First-principles data

Task: estimate the AM05 result for a neutral Ga vacancy defect (VGa) (site 1 of 3) in B1 Ga3 N3 P1 (P3m1) (32-site supercell) (remark: doubtful: the moment doesn't fit the electron count, so bands are partly filled on this k-mesh).
Answer: total magnetization of the cell 2 μ_B and largest atomic spin magnetic moment 0.602 μ_B

Task: estimate the SCAN+rVV10 result for Hg substituting for Ga (site 2 of 2) in In3Ga2As4Sb (R3m) (1 in 8) (remark: doubtful: the moment doesn't fit the electron count, so bands are partly filled on this k-mesh).
Answer: total magnetization of the cell 0.632 μ_B and largest atomic spin magnetic moment 0.060 μ_B

Task: estimate the DFT-PBEsol result for Ag substituting for Au in MnPd9Au2 (P4/mmm) (1 in 4) (remark: doubtful).
Answer: total magnetization of the cell 9.857 μ_B

Task: estimate the DFT (LDA) result for a Hf substitutional on In (HfIn) (site 2 of 2) in Al2 As5 B1 In2 (R3m) (1 of 8 replaced) (remark: doubtful).
Answer: total magnetization of the cell 0.005 μ_B and largest atomic spin magnetic moment 0.002 μ_B

Task: estimate the DFT-PBEsol result for a Cl substitutional on S (ClS) (site 1 of 3) in wurtzite-stannite Cu2ZnGeS4 (1 of 16 replaced).
Answer: total magnetization of the cell 0.996 μ_B and largest atomic spin magnetic moment 0.167 μ_B

Task: estimate the PBEsol+D3 result for a neutral Sn vacancy defect (VSn) (site 1 of 3) in CdSnO2 (cadmium tin oxide) (P1) (24-site supercell) (remark: doubtful).
Answer: total magnetization of the cell 0.368 μ_B and largest atomic spin magnetic moment 0.077 μ_B

Task: estimate the DFT-PBEsol result for Co substituting for Ni (site 2 of 3) in Fe7PtNi6 (P4/mmm) (8.33% Co) (remark: doubtful: differences from other cells or methods may come from unequal k-meshes, smearings or other settings).
Answer: total magnetization of the cell 45.83 μ_B and largest atomic spin magnetic moment 2.683 μ_B

Q: What does optPBE-vdW give for As substituting for Te in KTlTe2 (I4/mcm) (1 in 16)?
A: The total magnetization of the cell is 1 μ_B and the largest atomic spin magnetic moment is 0.303 μ_B.

Q: What does DFT-r2SCAN give for a neutral Ni vacancy (next to 12 Ni) in CoNi3 (P-6m2) (36-atom cell) (remark: doubtful)?
A: The total magnetization of the cell is 34.62 μ_B.

Q: What does LDA+U give for Hf substituting for U in U3O8 (P-62m) (11.1% Hf)?
A: The total magnetization of the cell is 4 μ_B and the largest atomic spin magnetic moment is 0.818 μ_B.

Q: What does vdW-DF2 give for a Si substitutional on In (SiIn) in wolframite InNbO4 (1 of 4 replaced) (remark: doubtful: the moment doesn't fit the electron count, so bands are partly filled on this k-mesh)?
A: The total magnetization of the cell is 0.878 μ_B and the largest atomic spin magnetic moment is 0.411 μ_B.

Q: What does DFT-PBEsol give for a Li substitutional on Al (LiAl) in Mn-Co-Al compound Mn2CoAl (F-43m) (1 of 8 replaced) (remark: doubtful: the moment doesn't fit the electron count, so bands are partly filled on this k-mesh)?
A: The total magnetization of the cell is 14.22 μ_B and the largest atomic spin magnetic moment is 2.651 μ_B.

Task: estimate the DFT-PBEsol result for a neutral Al interstitial in Al8PAs5Sb2 (Pm) (48-atom cell) (remark: doubtful).
Answer: total magnetization of the cell 0.122 μ_B and largest atomic spin magnetic moment 0.006 μ_B

Task: estimate the r2SCAN+D4 result for a neutral Tl vacancy in Fr2NaTlF6 (Fm-3m) (40-atom cell).
Answer: total magnetization of the cell 3 μ_B

Task: estimate the DFT-r2SCAN result for a Sb substitutional on Se (SbSe) (next to 4 La and 1 Se) in LaSe2 (lanthanum selenide) (C2/m) (1 of 16 replaced).
Answer: total magnetization of the cell 1 μ_B and largest atomic spin magnetic moment 0.260 μ_B

Task: estimate the r2SCAN+D3(BJ) result for the neutral Rb self-interstitial (Rb_{i}) in Br4 Rb1 S1 Ta1 (C2) (28-site supercell).
Answer: total magnetization of the cell 1 μ_B and largest atomic spin magnetic moment 0.281 μ_B

Q: What does WC give for Na substituting for Mo in La2MoO6 (I41/acd) (1 in 4)?
A: The total magnetization of the cell is 5 μ_B and the largest atomic spin magnetic moment is 0.879 μ_B.

Q: What does r2SCAN+rVV10 give for a Ru substitutional on Y (RuY) in rock-salt YN (Fm-3m) (x_Ru = 25%)?
A: The total magnetization of the cell is 1 μ_B and the largest atomic spin magnetic moment is 0.652 μ_B.

Task: estimate the LAK result for a neutral O vacancy (site 1 of 2) in Li2TiO3 (C2/c) (36-atom cell) (remark: doubtful).
Answer: total magnetization of the cell 0.403 μ_B and largest atomic spin magnetic moment 0.166 μ_B

Task: estimate the DFT-r2SCAN result for a Pb substitutional on In (PbIn) (site 2 of 3) in Sc5In3N8 (scandium indium nitride) (P4mm) (x_Pb = 8.33%) (remark: doubtful).
Answer: total magnetization of the cell 0.474 μ_B and largest atomic spin magnetic moment 0.078 μ_B

Task: estimate the DFT-r2SCAN result for a Ta substitutional on Hf (TaHf) in Hf2Co3NiSi4 (hafnium cobalt nickel silicide) (P-4m2) (1 of 8 replaced) (remark: doubtful).
Answer: total magnetization of the cell 4.916 μ_B

Task: estimate the r2SCAN+D3(BJ)-ATM result for neutral antisite S on the Ga sublattice (SGa) (next to 1 Ga, 2 S and 1 Se) in a sheet of Ga2 S1 Se1 (32-site supercell).
Answer: total magnetization of the cell 1 μ_B and largest atomic spin magnetic moment 0.426 μ_B

Task: estimate the DFT (LDA) result for a neutral Sn vacancy (site 2 of 2) in Zn3Al2Sn3N8 (P-4) (32-atom cell).
Answer: total magnetization of the cell 0.009 μ_B and largest atomic spin magnetic moment 0.001 μ_B

Q: What does DFT-r2SCAN give for a Lu substitutional on Ti (LuTi) in ilmenite MgTiO3 (1 of 8 replaced)?
A: The total magnetization of the cell is 1 μ_B and the largest atomic spin magnetic moment is 0.117 μ_B.